| Formula | Space group | Case | Theory | Remark | Result |
|---|---|---|---|---|---|
| Cd2MgTe3 | P3m1, trigonal | Te-site Se (site 3 of 6), substituted fraction x = 1/18 | DFT-r2SCAN | - | a 4.601 angstrom; unit-cell edge length c 22.50 angstrom; mean dopant-site bond length (CN = 4) 2.687 angstrom; per-atom volume change ΔV/V0 -1.091 % |
| SeSi2TeZr2 | P4mm, tetragonal | - | r2SCAN+rVV10 | - | N(E) within ~0.4 eV of EF 0.157 states/eV per atom |
| Cs2Ni3Te4 | Fmmm | (110) surface, 8.5 Å film | WC | doubtful: it includes the strain energy of another functional's geometry | γ_surf 0.62 J m⁻² |
| WRhPt | Imm2 | (100) surface, 6.8 Å film | vdW-DF3-opt1 | doubtful: it includes the strain energy of another functional's geometry | γ_surf 3.05 J m⁻² |
| SrLa2 | I4/mmm | (110) surface, 13.2 Å film | DFT-HSE06 | doubtful | N(E) within ~0.2 eV of EF 1.141 states/eV per atom |
| Al3RhRu3Ti(110) surface | P4mm, tetragonal | thickness t = 4.2 Å | SevenNet-0 (machine-learned potential) | - | γ_surf 1.83 J m⁻² |
| AgCuZn2 | I-4m2 | neutral Cu-on-Zn antisite (site 1 of 2), 36-atom cell, from the pure elements | DFT-r2SCAN | - | formation enthalpy 0.21 eV |
| AuLaSi | P-6m2, hexagonal | - | DFT-PBEsol | - | N(E) within ~0.4 eV of EF 0.691 states/eV per atom |
| Al3Cu4W | - | (110)-oriented film, about 8 Å thick, with platinum in place of the outermost aluminum | DFT-r2SCAN | - | calculated band gap 0.00 eV |
| Al2B4N3P3 | C222, orthorhombic | neutral vacant P site (next to 4 B), 48-atom simulation cell | DFT (LDA) | - | calculated ε(lowest unoccupied) − ε(highest occupied) 0.000 eV |
| C3GeSi4 | Amm2, orthorhombic | Ge-site P, substituted fraction x = 1/4 | DFT-r2SCAN | - | N(E) within ~0.4 eV of EF 0.084 states/eV per atom |
| Ca6OSn2 | Fm-3m, cubic | - | TASK | - | calculated band gap 1.02 eV |
| CrMo2N2Ta | P4mm, tetragonal | Ta-site Nb, substituted fraction x = 1/4 | MS0 | doubtful: it includes the strain energy of another functional's geometry | substitutional energy -0.12 eV |
| Li2Tl | Cmcm, orthorhombic | Tl-site Pb, substituted fraction x = 1/12 | DFT-PBEsol | - | N(E) within ~0.4 eV of EF 0.281 states/eV per atom |
| Rh3Ga | Pm-3m | (311) surface, 11.4 Å film | DFT-r2SCAN | - | γ_surf 2.00 J m⁻² |
| C4Nb3W(11-20) surface | R-3m, rhombohedral | thickness t = 7.8 Å | DFT-PBEsol | - | γ_surf 3.23 J m⁻² |
| MgPtZr2 | P4mm, tetragonal | - | DFT-r2SCAN | - | N(E) within ~0.2 eV of EF 0.478 states/eV per atom; ⟨vF⟩ 5.147 10⁵ m/s |
| Cu9Ni3Pt4 | Amm2, orthorhombic | neutral vacant Pt site (next to 10 Cu and 2 Ni), 32-atom simulation cell | AM05 | - | N(E) within ~0.4 eV of EF 0.957 states/eV per atom; spin polarization ratio near the Fermi energy -18.03 %; net spin magnetisation per cell 2.355 μ_B; largest atomic spin magnetic moment 0.369 μ_B |
| PS3Sn | R-3, rhombohedral | 2D form, layer count 1 | DFT (LDA) | - | electron effective mass m* 0.81 m_e |
| Sc7AlN8 | Pmmm | neutral N vacancy (site 4 of 4), 32-atom cell, from the pure elements | AM05 | doubtful: it includes the strain energy of another functional's geometry | formation enthalpy 3.60 eV |
| Cd2K2STe2 | C2/m, monoclinic | - | OFR2 | - | orientationally averaged effective hole mass (harmonic average) 0.532 m_e |
| NbPd14Sc | P4/mmm, tetragonal | neutral vacant Pd site (site 4 of 5), 32-atom supercell, elemental reference states | MACE-MPA-0 (machine-learned potential) | - | formation enthalpy 1.59 eV |
| GaS4Se3Ta4Te | R3m, rhombohedral | - | DFT-PBEsol | - | formation energy per atom -0.88 eV per atom |
| ilmenite-type zinc metatitanate | R-3, rhombohedral | Zn-site Cd, substituted fraction x = 1/8 | PBEsol+DMFT | - | largest lasting magnetic moment of any d shell in the paramagnetic regime 0.025 μ_B; largest instantaneous d-electron local moment 1.173 μ_B |